Crystal & Space group & System & Functional & Remark & Result \\
\hline
LaYTa2O8 & P2 & +2.4% biaxial strain in the (001) plane & r²SCAN+D3(BJ) & - & mean electronic dielectric constant ε$_{∞}$ 4.290; long-wavelength refractive index n$_{∞}$ averaged over polarisation directions 2.071 \\
tetragonal K$_{2}$TlVSe$_{4}$ & I$\bar{4}$2m & at 1.5 GPa & r²SCAN+D3(BJ) & - & mean electronic dielectric constant ε$_{∞}$ 6.310; long-wavelength refractive index n$_{∞}$ averaged over polarisation directions 2.512 \\
orthorhombic CsMgCuSe$_{2}$ & Cmme & - & HLE16 & - & mean electronic dielectric constant ε$_{∞}$ 3.513; long-wavelength refractive index n$_{∞}$ averaged over polarisation directions 1.874 \\
monoclinic Sr$_{2}$Ga$_{2}$Al$_{2}$TeS$_{7}$ & Cm & - & PBEsol & - & mean electronic dielectric constant ε$_{∞}$ 5.530; long-wavelength refractive index n$_{∞}$ averaged over polarisation directions 2.352 \\
rhombohedral ScLiS$_{2}$ & R3m & - & EV93 & - & mean electronic dielectric constant ε$_{∞}$ 5.462; long-wavelength refractive index n$_{∞}$ averaged over polarisation directions 2.337; Δn (n$_{e}$ − n$_{o}$) -0.457 \\
MgCdSi2SbP3 & P1 & - & PBEsol & doubtful & mean electronic dielectric constant ε$_{∞}$ 11.56; long-wavelength refractive index n$_{∞}$ averaged over polarisation directions 3.400 \\
monoclinic KSePTe & Cc & - & r²SCAN & - & mean electronic dielectric constant ε$_{∞}$ 5.015; long-wavelength refractive index n$_{∞}$ averaged over polarisation directions 2.239 \\
CdAl4As4Se & R3m & - & r²SCAN+D3(BJ) & - & mean electronic dielectric constant ε$_{∞}$ 7.936; long-wavelength refractive index n$_{∞}$ averaged over polarisation directions 2.817; Δn (n$_{e}$ − n$_{o}$) 0.049 \\
BaTa2O6 & P-31m & +3% biaxial strain in the (11-20) plane, other dimensions held & r²SCAN & - & mean electronic dielectric constant ε$_{∞}$ 3.618; long-wavelength refractive index n$_{∞}$ averaged over polarisation directions 1.902 \\
rhombohedral Al$_{7}$P$_{4}$As$_{3}$ & R3 & - & r²SCAN & - & mean electronic dielectric constant ε$_{∞}$ 7.711; long-wavelength refractive index n$_{∞}$ averaged over polarisation directions 2.777 \\
orthorhombic Ba$_{2}$TaNO$_{3}$ & Cmcm & - & PBEsol & doubtful & mean electronic dielectric constant ε$_{∞}$ 6.038; long-wavelength refractive index n$_{∞}$ averaged over polarisation directions 2.457 \\
triclinic Zn$_{2}$SiGePAs$_{3}$ & P1 & - & PBEsol & doubtful & mean electronic dielectric constant ε$_{∞}$ 13.76; long-wavelength refractive index n$_{∞}$ averaged over polarisation directions 3.709 \\